Compound & Space group & Case & Functional & Remark & Result \\
\hline
UV2 & Fd-3m & +1.5% uniaxial strain along [001] & HISS & - & DOS near E_F (about ±0.2 eV) 1.205 states/eV per atom; energy relative to the unstrained structure 2.085 meV per atom; uniaxial stress σ (positive in tension) 2.765 GPa \\
monoclinic Ag3LaYZn & Cm & (100) biaxial strain, ε = -2% & r2SCAN & - & DOS near E_F (about ±0.2 eV) 0.603 states/eV per atom; energy relative to the unstrained structure 4.280 meV per atom; mean biaxial stress (tension positive) -1.591 GPa \\
Zr3PtGa5 & P-62m & - & r2SCAN & - & DOS near E_F (about ±0.2 eV) 0.535 states/eV per atom \\
Fr2CuF5 & P4/mmm & - & mBEEF & doubtful: the average over energy may be far from the value at the Fermi level itself, and can even change the other way & DOS near E_F (about ±0.2 eV) 0.363 states/eV per atom \\
tetragonal HgPb2SeTe2 & I4/mmm & - & OFR2 & - & DOS near E_F (about ±0.2 eV) 0.214 states/eV per atom \\
Cd2Hg3S2Te3 & Imm2 & at 6 GPa & PBEsol & - & DOS near E_F (about ±0.2 eV) 0.352 states/eV per atom \\
Cd3N2 & P-3m1 & - & vdW-DF3-opt1 & - & DOS near E_F (about ±0.2 eV) 0.108 states/eV per atom \\
monoclinic InNi3Pd3Sn & Pm & (010) biaxial strain, ε = +2% & PBEsol & - & DOS near E_F (about ±0.2 eV) 0.735 states/eV per atom; energy relative to the unstrained structure 9.052 meV per atom; mean biaxial stress (tension positive) 4.988 GPa \\